GdGe₂₆Si₂₆Bi (No. 160)
functional: HSEsol
computed band-gap energy: 0.54 eV

Li₃GaF₆ (lithium gallium fluoride) (No. 206)
functional: HSE06 hybrid DFT
computed band-gap energy: 9.12 eV